Relaxed structures from a DFT study of interstitial Ta in Al2O3 (R-3c)

They can include metastable forms and reference structures, such as a clean host or a free molecule. Learned potentials proposed many of the starting structures, and made any amorphous part.

A periodic cell (Al76O114Ta, charge +4, net moment 1 μB), relaxed in HSE06:
191
Lattice="4.7529 10.9763 -4.3267 7.1293 -9.6043 -4.3267 -11.8822 -1.372 -4.3267" pbc="T T T"
O -0.697 -1.366 -12.043
O 1.532 0.079 -12.043
O -0.834 1.288 -12.042
Al 0 0 -11.027
Al 0.032 -2.8 -10.578
Al -2.441 1.373 -10.578
Al 2.409 1.428 -10.578
O 0.742 -1.258 -9.776
O -1.46 -0.013 -9.776
O 0.719 1.272 -9.776
O -1.637 -5.352 -9.744
O -3.814 -4.091 -9.735
O 0.932 -4.123 -9.72
O 3.109 -2.875 -9.745
O -1.612 -2.799 -9.74
O -4.045 -1.254 -9.745
O 5.45 -1.257 -9.735
O 3.231 0.004 -9.74
O -4.037 1.255 -9.72
O 5.454 1.258 -9.744
O -1.618 2.797 -9.74
O 3.105 2.869 -9.72
O -3.816 4.094 -9.744
O 0.936 4.131 -9.745
O -1.636 5.349 -9.735
Al -4.744 -5.457 -8.901
Al 0.003 -5.494 -8.891
Al -2.442 -1.376 -8.926
Al 2.413 -1.426 -8.926
Al 7.099 -1.379 -8.901
Al -4.76 2.744 -8.891
Al 0.029 2.803 -8.926
Al 4.757 2.75 -8.891
Al -2.354 6.838 -8.901
Al 0 0 -8.653
Al -4.716 -8.165 -8.407
Al -2.369 -4.124 -8.424
Al 2.378 -4.133 -8.409
Al -4.768 0.007 -8.409
Al 4.757 0.01 -8.424
Al 9.429 -0.002 -8.407
Al -2.387 4.115 -8.424
Al 2.39 4.126 -8.409
Al -4.713 8.167 -8.407
O -0.943 -9.618 -7.567
O -3.085 -8.343 -7.557
O -0.725 -6.751 -7.57
O -5.47 -6.745 -7.559
O -3.291 -5.481 -7.581
O 1.442 -5.476 -7.558
O -5.467 -4.23 -7.58
O -0.728 -4.233 -7.589
O 4.019 -4.201 -7.572
O -3.064 -2.615 -7.581
O 1.653 -2.604 -7.575
O 6.397 -2.619 -7.58
O -5.647 -1.379 -7.572
O 8.576 -1.364 -7.559
O 3.797 -1.346 -7.581
O -3.081 -0.129 -7.575
O 6.393 -0.109 -7.581
O -5.464 1.49 -7.558
O 4.031 1.487 -7.589
O 8.769 1.5 -7.557
O -3.302 2.747 -7.589
O 1.429 2.734 -7.575
O 6.209 2.748 -7.57
O -5.484 4.004 -7.57
O -0.733 3.962 -7.581
O 4.022 3.988 -7.558
O 8.801 3.993 -7.567
O -7.858 5.626 -7.567
O -3.102 5.591 -7.581
O 1.629 5.581 -7.572
O -5.683 6.844 -7.557
O -0.929 6.85 -7.58
O -3.106 8.11 -7.559
O -0.79 -1.279 -7.486
O 1.503 -0.045 -7.486
O -0.712 1.324 -7.486
Al -7.119 -6.854 -6.736
Al -2.369 -6.838 -6.733
Al 2.352 -6.841 -6.714
Al -4.762 -2.759 -6.734
Al 0.023 -2.83 -6.745
Al 4.77 -2.744 -6.734
Al 9.496 -2.737 -6.736
Al -7.101 1.384 -6.714
Al -2.463 1.396 -6.745
Al 2.44 1.435 -6.745
Al 7.106 1.368 -6.733
Al -4.737 5.471 -6.733
Al -0.008 5.504 -6.734
Al 4.749 5.458 -6.714
Al -2.377 9.592 -6.736
Al -4.746 -5.483 -6.261
Al 7.122 -1.369 -6.261
Al 0 0 -6.322
Al -2.375 6.852 -6.261
Al 2.349 -9.593 -6.25
Al -0.006 -5.515 -6.25
Al 4.742 -5.463 -6.244
Al -7.102 -1.374 -6.244
Al -2.439 -1.438 -6.229
Al 2.466 -1.393 -6.229
Al -9.482 2.763 -6.25
Al -4.773 2.763 -6.25
Al -0.026 2.832 -6.229
Al 4.779 2.752 -6.25
Al 2.361 6.839 -6.244
Al 7.134 6.83 -6.25
O 3.082 -8.111 -5.414
O 0.916 -6.855 -5.399
O 5.677 -6.819 -5.379
O -1.646 -5.6 -5.411
O 3.104 -5.598 -5.392
O 7.876 -5.574 -5.405
O -8.765 -4.033 -5.405
O -4.024 -4.003 -5.425
O 0.746 -4.005 -5.417
O 5.489 -3.992 -5.407
O -6.202 -2.757 -5.407
O -1.434 -2.781 -5.447
O 3.312 -2.748 -5.401
O -8.743 -1.506 -5.379
O -4.036 -1.493 -5.401
O 5.479 -1.483 -5.425
O 0.759 -1.421 -5.401
O -6.4 0.112 -5.392
O -1.61 0.054 -5.401
O 3.126 0.149 -5.447
O -8.565 1.387 -5.414
O -3.842 1.357 -5.417
O 0.852 1.368 -5.401
O 5.673 1.374 -5.411
O -6.395 2.635 -5.399
O -1.691 2.633 -5.447
O 3.096 2.649 -5.417
O -4.026 4.226 -5.411
O 0.725 4.243 -5.401
O 5.48 4.221 -5.399
O -1.455 5.487 -5.425
O 3.297 5.488 -5.392
O 5.484 6.724 -5.414
O 0.713 6.75 -5.407
O 3.067 8.326 -5.379
O 0.89 9.608 -5.405
Al 4.698 -8.183 -4.594
Al -2.405 -4.138 -4.567
Al 2.408 -4.122 -4.554
Al -9.435 0.023 -4.594
Al -4.774 -0.024 -4.554
Al 4.786 -0.013 -4.567
Al 2.366 4.147 -4.554
Al -2.381 4.152 -4.567
Al 4.738 8.16 -4.594
Al 2.364 -6.851 -4.077
Al -0.012 -2.917 -4.089
Al -4.766 -2.757 -4.085
Al 4.771 -2.749 -4.085
Al -7.115 1.378 -4.077
Al 2.533 1.448 -4.09
Al -2.52 1.47 -4.09
Al -0.004 5.506 -4.085
Al 4.751 5.473 -4.077
Ta 0 0 -3.798
O 1.642 -2.844 -3.255
O -3.284 0 -3.255
O 1.642 2.844 -3.255
O 1.647 -5.373 -3.239
O -0.945 -4.193 -3.245
O 3.836 -4.117 -3.242
O -3.13 -2.885 -3.243
O -0.851 -1.554 -3.231
O -5.483 -1.264 -3.242
O 4.064 -1.268 -3.243
O 1.772 0.04 -3.231
O -5.477 1.261 -3.239
O 4.104 1.278 -3.245
O -0.921 1.515 -3.231
O -3.158 2.916 -3.245
O 3.831 4.113 -3.239
O -0.934 4.154 -3.243
O 1.647 5.381 -3.242
Al -2.445 -1.416 -2.357
Al 2.449 -1.41 -2.357
Al -0.004 2.826 -2.357
O 0.942 -1.429 -1.068
O -1.708 -0.101 -1.068
O 0.766 1.53 -1.068
Al 0 0 -0.577

A periodic cell (Al76O114Ta, charge +3), relaxed in HSE06:
191
Lattice="4.7529 10.9763 -4.3267 7.1293 -9.6043 -4.3267 -11.8822 -1.372 -4.3267" pbc="T T T"
O -0.728 -1.482 -11.928
O 1.647 0.11 -11.928
O -0.919 1.371 -11.928
Al 0 0 -11.159
Al 0.008 -2.77 -10.583
Al -2.402 1.377 -10.583
Al 2.394 1.391 -10.583
O 0.755 -1.259 -9.778
O -1.467 -0.025 -9.778
O 0.712 1.283 -9.778
O -1.643 -5.366 -9.739
O -3.821 -4.101 -9.736
O 0.924 -4.116 -9.724
O 3.114 -2.875 -9.745
O -1.627 -2.826 -9.715
O -4.046 -1.26 -9.745
O 5.462 -1.259 -9.736
O 3.261 0.003 -9.715
O -4.026 1.257 -9.724
O 5.468 1.26 -9.739
O -1.633 2.822 -9.715
O 3.102 2.858 -9.724
O -3.825 4.105 -9.739
O 0.932 4.133 -9.745
O -1.64 5.359 -9.736
Al -4.745 -5.468 -8.898
Al 0.002 -5.49 -8.896
Al -2.437 -1.374 -8.931
Al 2.408 -1.424 -8.931
Al 7.108 -1.375 -8.898
Al -4.755 2.743 -8.896
Al 4.753 2.746 -8.896
Al 0.029 2.797 -8.931
Al -2.363 6.842 -8.898
Al 0 0 -8.7
Al -4.737 -8.193 -8.382
Al -2.372 -4.124 -8.422
Al 2.374 -4.131 -8.415
Al -4.764 0.009 -8.415
Al 4.757 0.007 -8.422
Al 9.464 -0.007 -8.382
Al -2.385 4.116 -8.422
Al 2.39 4.121 -8.415
Al -4.726 8.199 -8.382
O -0.914 -9.605 -7.56
O -3.087 -8.335 -7.553
O -0.723 -6.751 -7.57
O -5.478 -6.74 -7.56
O -3.292 -5.483 -7.579
O 1.443 -5.479 -7.562
O -5.468 -4.23 -7.581
O -0.726 -4.238 -7.589
O 4.015 -4.201 -7.574
O -3.075 -2.616 -7.58
O 1.657 -2.612 -7.58
O 6.397 -2.621 -7.581
O -5.645 -1.377 -7.574
O 3.803 -1.355 -7.58
O 8.576 -1.375 -7.56
O -3.09 -0.129 -7.58
O 6.394 -0.11 -7.579
O -5.466 1.489 -7.562
O 4.033 1.49 -7.589
O 8.762 1.493 -7.553
O -3.307 2.748 -7.589
O 1.433 2.74 -7.58
O 6.208 2.748 -7.57
O -5.484 4.002 -7.57
O -0.728 3.97 -7.58
O 4.023 3.989 -7.562
O 8.775 4.011 -7.56
O -7.861 5.593 -7.56
O -3.102 5.592 -7.579
O 1.631 5.577 -7.574
O -5.674 6.841 -7.553
O -0.929 6.85 -7.581
O -3.098 8.113 -7.559
O -0.796 -1.281 -7.498
O 1.507 -0.05 -7.498
O -0.711 1.329 -7.498
Al 0.025 -2.826 -6.751
Al -2.46 1.391 -6.752
Al 2.435 1.434 -6.751
Al -7.129 -6.851 -6.73
Al -2.37 -6.849 -6.733
Al 2.355 -6.842 -6.712
Al -4.764 -2.758 -6.737
Al 4.771 -2.747 -6.737
Al 9.497 -2.749 -6.73
Al -7.102 1.381 -6.712
Al 7.116 1.371 -6.733
Al -4.745 5.477 -6.733
Al -0.007 5.504 -6.737
Al 4.747 5.459 -6.712
Al -2.368 9.599 -6.73
Al -4.75 -5.485 -6.263
Al -0.008 -5.517 -6.255
Al 7.125 -1.372 -6.263
Al 0 0 -6.337
Al -4.773 2.765 -6.255
Al 4.781 2.751 -6.255
Al -2.375 6.856 -6.263
Al 2.36 -9.588 -6.241
Al 4.736 -5.467 -6.244
Al -7.103 -1.368 -6.244
Al -2.441 -1.438 -6.238
Al 2.466 -1.396 -6.238
Al -9.483 2.749 -6.241
Al -0.025 2.833 -6.238
Al 2.367 6.835 -6.244
Al 7.123 6.837 -6.241
O -1.444 -2.797 -5.468
O 3.144 0.147 -5.468
O -1.699 2.649 -5.468
O 3.093 -8.108 -5.407
O 0.916 -6.858 -5.401
O 5.672 -6.829 -5.385
O -1.647 -5.606 -5.412
O 3.099 -5.594 -5.395
O 7.87 -5.575 -5.406
O -8.763 -4.029 -5.406
O -4.03 -4.005 -5.426
O 0.744 -4.013 -5.418
O 5.486 -3.997 -5.407
O -6.204 -2.753 -5.407
O 3.311 -2.749 -5.399
O -8.75 -1.498 -5.385
O -4.036 -1.494 -5.399
O 5.483 -1.488 -5.426
O 0.758 -1.448 -5.433
O -6.394 0.113 -5.395
O -1.633 0.067 -5.433
O -8.568 1.375 -5.407
O -3.848 1.362 -5.418
O 0.875 1.38 -5.433
O 5.678 1.376 -5.412
O -6.397 2.635 -5.401
O 3.103 2.651 -5.418
O -4.031 4.229 -5.412
O 0.725 4.241 -5.399
O 5.481 4.222 -5.401
O -1.453 5.492 -5.426
O 3.295 5.481 -5.395
O 0.718 6.748 -5.407
O 5.475 6.732 -5.407
O 3.078 8.326 -5.385
O 0.893 9.603 -5.406
Al 4.712 -8.188 -4.552
Al -2.409 -4.143 -4.573
Al 2.404 -4.121 -4.551
Al -9.447 0.013 -4.552
Al -4.77 -0.022 -4.551
Al 4.792 -0.015 -4.573
Al 2.367 4.142 -4.551
Al -2.383 4.158 -4.573
Al 4.735 8.174 -4.552
Al 2.363 -6.851 -4.076
Al -0.021 -2.919 -4.103
Al -4.771 -2.758 -4.088
Al 4.774 -2.753 -4.088
Al -7.114 1.379 -4.076
Al 2.538 1.441 -4.103
Al -2.517 1.477 -4.103
Al -0.002 5.51 -4.088
Al 4.751 5.471 -4.076
Ta 0 0 -3.824
O 1.632 -2.84 -3.253
O -0.904 -1.571 -3.297
O -3.275 0.006 -3.253
O 1.812 0.002 -3.296
O -0.908 1.568 -3.296
O 1.643 2.833 -3.253
O 1.641 -5.369 -3.238
O -0.948 -4.196 -3.25
O 3.83 -4.111 -3.242
O -3.143 -2.899 -3.244
O -5.475 -1.261 -3.242
O 4.081 -1.273 -3.244
O -5.47 1.263 -3.238
O 4.108 1.276 -3.25
O -3.16 2.919 -3.25
O 3.829 4.105 -3.238
O -0.939 4.17 -3.244
O 1.646 5.372 -3.242
Al -2.464 -1.433 -2.364
Al 2.473 -1.418 -2.364
Al -0.008 2.85 -2.364
Al 0 0 -1.35
O 0.964 -1.435 -1.015
O -1.724 -0.118 -1.015
O 0.76 1.552 -1.015

A periodic cell (Al76O114Ta, charge +1, net moment 2 μB), relaxed in HSE06:
191
Lattice="4.7529 10.9763 -4.3267 7.1293 -9.6043 -4.3267 -11.8822 -1.372 -4.3267" pbc="T T T"
O -0.745 -1.495 -11.927
O 1.533 0.285 -11.894
O -0.957 1.406 -11.899
Al -0.116 0.03 -11.057
Ta 2.375 -1.372 -10.817
Al -0.084 -2.829 -10.577
Al -2.419 1.405 -10.574
Al 2.344 1.486 -10.577
O -1.661 -5.379 -9.732
O -3.852 -4.121 -9.742
O 0.922 -4.136 -9.707
O 3.218 -3.029 -9.74
O -1.697 -2.869 -9.735
O -4.035 -1.258 -9.731
O 0.519 -1.273 -9.74
O 5.496 -1.249 -9.707
O -1.519 0.039 -9.731
O 3.389 0.185 -9.74
O -4.046 1.266 -9.733
O 0.709 1.269 -9.707
O 5.545 1.295 -9.731
O -1.654 2.866 -9.734
O 3.116 2.903 -9.735
O -3.838 4.115 -9.732
O 0.923 4.127 -9.732
O -1.64 5.37 -9.746
Al -4.753 -5.489 -8.896
Al -0.014 -5.5 -8.887
Al -2.396 -1.369 -8.892
Al 7.144 -1.378 -8.887
Al -4.763 2.74 -8.89
Al -0.004 2.76 -8.887
Al 4.764 2.758 -8.892
Al -2.33 6.837 -8.895
Al -4.754 8.232 -8.788
Al 2.375 -1.372 -8.519
Al -4.76 -8.215 -8.415
Al 2.379 -4.169 -8.412
Al -2.385 -4.11 -8.417
Al -4.753 0 -8.411
Al -0.049 0.023 -8.412
Al 4.796 0.029 -8.412
Al 9.489 0.005 -8.42
Al -2.374 4.099 -8.42
Al 2.385 4.119 -8.417
O -0.924 -9.585 -7.6
O -3.102 -8.27 -7.576
O -5.483 -6.739 -7.576
O -0.722 -6.74 -7.573
O -3.304 -5.468 -7.574
O 1.454 -5.5 -7.561
O -5.481 -4.227 -7.571
O -0.732 -4.224 -7.575
O 4.025 -4.235 -7.565
O -3.108 -2.63 -7.573
O 6.399 -2.638 -7.575
O -5.672 -1.376 -7.572
O -0.929 -1.37 -7.565
O 8.573 -1.371 -7.573
O -3.11 -0.113 -7.567
O 6.411 -0.107 -7.561
O -5.487 1.465 -7.565
O -0.738 1.489 -7.561
O 4.03 1.488 -7.565
O 8.769 1.492 -7.575
O -3.302 2.733 -7.575
O 1.46 2.745 -7.575
O 6.209 2.749 -7.567
O -5.494 3.956 -7.572
O -0.724 3.994 -7.573
O 4.029 4.006 -7.572
O 8.764 4.018 -7.565
O -7.923 5.565 -7.576
O -3.087 5.591 -7.6
O 1.668 5.594 -7.574
O -5.768 6.674 -7.567
O -0.859 6.821 -7.576
O -2.898 8.133 -7.567
O 1.659 -2.669 -7.511
O 3.856 -1.345 -7.511
O 1.611 -0.104 -7.511
Al -7.127 -6.853 -6.733
Al 2.379 -6.863 -6.727
Al -2.369 -6.807 -6.733
Al -0.025 -2.753 -6.719
Al 4.772 -2.761 -6.719
Al 9.455 -2.764 -6.733
Al -4.747 -2.748 -6.73
Al -7.138 1.371 -6.733
Al -2.382 1.37 -6.727
Al 2.38 1.398 -6.719
Al 7.129 1.377 -6.727
Al -4.723 5.373 -6.73
Al 0.041 5.454 -6.733
Al 4.745 5.484 -6.73
Al -2.294 9.688 -6.73
Al -4.749 -5.486 -6.254
Al 4.752 -5.496 -6.25
Al -7.106 -1.363 -6.261
Al -2.384 -1.369 -6.25
Al -9.511 2.747 -6.254
Al 4.759 2.748 -6.25
Al 7.124 6.834 -6.261
Al 2.375 6.855 -6.254
Al 2.426 -9.585 -6.247
Al 0.007 -5.487 -6.248
Al 7.124 -1.366 -6.248
Al -4.762 2.691 -6.247
Al -0.004 2.736 -6.248
Al -2.263 6.83 -6.25
Al 2.376 -1.372 -6.073
O -8.742 -4.013 -5.469
O -8.79 -1.448 -5.469
O 3.118 -8.106 -5.406
O 0.927 -6.854 -5.405
O 5.674 -6.856 -5.408
O -1.644 -5.581 -5.415
O 3.105 -5.6 -5.409
O 7.853 -5.596 -5.413
O -4.021 -4.004 -5.413
O 0.721 -4.004 -5.407
O 5.478 -4.009 -5.408
O 3.303 -2.756 -5.381
O -6.202 -2.747 -5.415
O -1.459 -2.741 -5.408
O -4.023 -1.487 -5.408
O 0.714 -1.484 -5.381
O 5.482 -1.49 -5.407
O -6.399 0.107 -5.406
O -1.651 0.11 -5.409
O 3.11 0.122 -5.381
O -8.585 1.383 -5.419
O -3.828 1.352 -5.406
O 0.924 1.377 -5.407
O 5.672 1.373 -5.409
O -6.409 2.623 -5.407
O -1.648 2.623 -5.405
O 3.107 2.633 -5.408
O -4.029 4.154 -5.404
O 0.74 4.214 -5.415
O 5.475 4.226 -5.408
O -1.421 5.453 -5.408
O 3.295 5.483 -5.413
O 0.735 6.74 -5.405
O 5.474 6.744 -5.415
O 3.093 8.338 -5.419
O 0.931 9.603 -5.407
Al 4.753 -8.223 -4.564
Al -2.378 -4.117 -4.569
Al 2.369 -4.141 -4.569
Al -4.746 -0.006 -4.564
Al -0.019 0.017 -4.569
Al 4.776 0.006 -4.569
Al -9.51 0.053 -4.568
Al -2.371 4.098 -4.565
Al 2.376 4.117 -4.569
Al 4.708 8.202 -4.568
Al 2.375 -6.861 -4.085
Al -0.025 -2.751 -4.084
Al 4.77 -2.762 -4.084
Al -4.735 -2.748 -4.088
Al -7.118 1.383 -4.094
Al -2.378 1.373 -4.085
Al 2.382 1.396 -4.084
Al -0.002 5.478 -4.09
Al 4.74 5.474 -4.088
O 1.641 -2.867 -3.273
O 4.037 -1.261 -3.273
O 1.448 0.011 -3.273
O 1.644 -5.377 -3.246
O -0.921 -4.118 -3.244
O 3.827 -4.121 -3.247
O -3.096 -2.859 -3.249
O -0.731 -1.255 -3.247
O -5.434 -1.247 -3.245
O -3.28 0.005 -3.239
O -5.471 1.263 -3.248
O -0.727 1.264 -3.246
O 4.03 1.259 -3.247
O -3.102 2.852 -3.241
O 1.646 2.856 -3.244
O -0.923 4.111 -3.246
O 3.824 4.11 -3.249
O 1.633 5.362 -3.247
Al 2.375 -1.372 -2.581
Al -2.373 -1.379 -2.406
Al -0.001 2.752 -2.403
Al -0.021 0.016 -1.935
O 0.895 -1.4 -1.142
O -1.648 -0.106 -1.079
O 0.726 1.491 -1.089

A periodic cell (Al76O114Ta, charge +4, net moment 1 μB), relaxed in DD-r2SCAN (32.2% exact exchange):
191
Lattice="4.7188 10.8976 -4.2966 7.0782 -9.5354 -4.2966 -11.797 -1.3622 -4.2966" pbc="T T T"
O -0.691 -1.353 -11.959
O 1.517 0.078 -11.959
O -0.826 1.274 -11.959
Al 0 0 -10.942
Al 0.031 -2.78 -10.507
Al -2.423 1.362 -10.507
Al 2.391 1.417 -10.507
O -1.625 -5.314 -9.677
O -3.788 -4.062 -9.667
O 0.924 -4.094 -9.654
O 3.086 -2.854 -9.677
O -1.601 -2.779 -9.673
O 0.735 -1.25 -9.707
O -4.015 -1.246 -9.677
O 5.411 -1.249 -9.667
O -1.451 -0.012 -9.707
O 3.207 0.003 -9.673
O -4.007 1.246 -9.654
O 5.415 1.249 -9.677
O 0.714 1.262 -9.707
O -1.607 2.775 -9.673
O 3.083 2.847 -9.654
O -3.79 4.064 -9.677
O 0.928 4.099 -9.677
O -1.624 5.311 -9.667
Al -2.423 -1.367 -8.863
Al 2.394 -1.415 -8.863
Al 0.028 2.781 -8.863
Al 0.003 -5.455 -8.83
Al -4.711 -5.419 -8.838
Al 7.048 -1.37 -8.838
Al -4.726 2.724 -8.83
Al 4.722 2.73 -8.83
Al -2.338 6.789 -8.838
Al 0 0 -8.593
Al -4.684 -8.106 -8.351
Al -2.353 -4.095 -8.366
Al 2.361 -4.103 -8.352
Al -4.734 0.007 -8.352
Al 4.723 0.01 -8.366
Al 9.361 -0.004 -8.351
Al -2.37 4.085 -8.366
Al 2.372 4.096 -8.352
Al -4.678 8.109 -8.351
O -0.936 -9.55 -7.516
O -3.065 -8.284 -7.506
O -5.431 -6.698 -7.506
O -0.721 -6.704 -7.519
O -3.267 -5.443 -7.529
O 1.432 -5.437 -7.506
O -5.429 -4.199 -7.527
O -0.724 -4.203 -7.537
O 3.989 -4.17 -7.52
O -3.043 -2.598 -7.528
O 1.639 -2.586 -7.522
O 6.351 -2.602 -7.527
O -5.605 -1.37 -7.52
O 8.515 -1.355 -7.506
O 3.771 -1.337 -7.528
O -3.06 -0.127 -7.522
O 6.346 -0.108 -7.529
O -5.425 1.478 -7.506
O 4.001 1.474 -7.537
O 8.706 1.487 -7.506
O -3.278 2.728 -7.537
O 1.42 2.713 -7.522
O 6.166 2.727 -7.519
O -0.728 3.934 -7.528
O -5.445 3.976 -7.519
O 3.992 3.958 -7.506
O 8.738 3.964 -7.516
O 1.616 5.539 -7.52
O -7.802 5.585 -7.516
O -3.08 5.55 -7.529
O -5.642 6.796 -7.506
O -0.923 6.8 -7.527
O -3.085 8.052 -7.506
O -0.786 -1.269 -7.436
O 1.492 -0.046 -7.436
O -0.706 1.315 -7.436
Al -7.068 -6.806 -6.689
Al -2.353 -6.79 -6.686
Al 2.334 -6.792 -6.667
Al 0.021 -2.811 -6.697
Al -4.728 -2.74 -6.687
Al 4.736 -2.725 -6.687
Al 9.428 -2.718 -6.689
Al -7.05 1.374 -6.667
Al -2.445 1.386 -6.697
Al 2.423 1.424 -6.697
Al 7.056 1.357 -6.686
Al -4.704 5.432 -6.686
Al 4.715 5.417 -6.667
Al -0.009 5.464 -6.687
Al -2.36 9.524 -6.689
Al 0 0 -6.283
Al 2.332 -9.525 -6.208
Al -0.007 -5.476 -6.207
Al -4.713 -5.444 -6.218
Al 4.707 -5.424 -6.202
Al -7.051 -1.365 -6.202
Al -2.423 -1.428 -6.187
Al 2.448 -1.385 -6.187
Al 7.071 -1.359 -6.218
Al -9.415 2.743 -6.208
Al -4.739 2.743 -6.207
Al 4.745 2.732 -6.207
Al -0.025 2.812 -6.187
Al -2.359 6.803 -6.218
Al 2.343 6.789 -6.202
Al 7.083 6.782 -6.208
O 3.059 -8.054 -5.377
O 0.908 -6.807 -5.362
O -1.635 -5.559 -5.374
O 3.081 -5.558 -5.355
O 7.819 -5.535 -5.367
O -8.703 -4.005 -5.367
O -3.995 -3.976 -5.387
O 0.74 -3.978 -5.379
O 5.45 -3.965 -5.37
O -1.426 -2.761 -5.409
O -6.158 -2.738 -5.37
O 3.287 -2.729 -5.363
O -4.007 -1.482 -5.363
O 5.44 -1.473 -5.387
O 0.751 -1.411 -5.367
O -6.354 0.11 -5.355
O -1.598 0.054 -5.367
O 3.103 0.146 -5.409
O -3.815 1.347 -5.38
O -8.505 1.377 -5.377
O 0.846 1.356 -5.367
O 5.631 1.364 -5.374
O -6.349 2.617 -5.362
O -1.678 2.615 -5.409
O 3.074 2.63 -5.379
O -3.997 4.195 -5.374
O 0.72 4.211 -5.363
O 5.44 4.189 -5.362
O -1.445 5.447 -5.387
O 3.272 5.447 -5.355
O 0.708 6.702 -5.37
O 5.445 6.676 -5.377
O 0.883 9.539 -5.367
O 5.634 -6.769 -5.34
O -8.679 -1.495 -5.34
O 3.045 8.264 -5.34
Al 4.663 -8.126 -4.564
Al -9.369 0.024 -4.564
Al 4.705 8.101 -4.564
Al -2.388 -4.109 -4.535
Al 2.39 -4.093 -4.522
Al -4.74 -0.023 -4.522
Al 4.752 -0.014 -4.535
Al -2.364 4.122 -4.535
Al 2.35 4.116 -4.522
Al 2.347 -6.802 -4.05
Al -0.013 -2.898 -4.06
Al -4.732 -2.737 -4.057
Al 4.736 -2.73 -4.057
Al -7.065 1.368 -4.05
Al 2.515 1.437 -4.06
Al -2.503 1.46 -4.06
Al 4.717 5.434 -4.05
Al -0.005 5.466 -4.057
Ta 0 0 -3.78
O 1.634 -5.336 -3.217
O -0.939 -4.165 -3.223
O 3.809 -4.088 -3.22
O -3.109 -2.865 -3.22
O 1.63 -2.823 -3.233
O -0.845 -1.548 -3.206
O -5.445 -1.256 -3.22
O 4.035 -1.26 -3.221
O -3.26 -0.001 -3.233
O 1.763 0.042 -3.206
O -5.438 1.253 -3.217
O 4.076 1.269 -3.223
O -0.919 1.505 -3.206
O 1.629 2.823 -3.233
O -3.138 2.895 -3.223
O -0.927 4.124 -3.22
O 3.804 4.083 -3.217
O 1.635 5.343 -3.22
Al -2.425 -1.406 -2.34
Al 2.43 -1.398 -2.34
Al -0.005 2.803 -2.34
O 0.932 -1.414 -1.062
O -1.691 -0.101 -1.062
O 0.758 1.514 -1.062
Al 0 0 -0.55
